Calculated properties

transition-state theory on r2SCAN+rVV10 predicts that an adsorbed Ag monomer at a type-B step (triangular microfacet) on Os(0001) (remark: this method missed its lab check on barriers) has a ledge-diffusion hop rate per path along the step bottom at 25 °C of 390000 s⁻¹, a ledge-diffusion hop rate per path along the step bottom at 100 °C of 8.2e+06 s⁻¹, a ledge-diffusion hop rate per path along the step bottom at 250 °C of 2.6e+08 s⁻¹ and a ledge-diffusion hop rate per path along the step bottom at 400 °C of 1.8e+09 s⁻¹.
transition-state theory on RPBE with PBEsol's prefactor gives a single Sn adatom at an A step (with a square microfacet) of Pd(111) (remark: the same calculation in r2SCAN+rVV10 missed its lab check on barriers; the slab's magnetism may be an artefact) a ledge-diffusion hop rate per path along the step bottom at 25 °C of 2.4e+06 s⁻¹, a ledge-diffusion hop rate per path along the step bottom at 100 °C of 4e+07 s⁻¹, a ledge-diffusion hop rate per path along the step bottom at 250 °C of 9.9e+08 s⁻¹ and a ledge-diffusion hop rate per path along the step bottom at 400 °C of 5.8e+09 s⁻¹.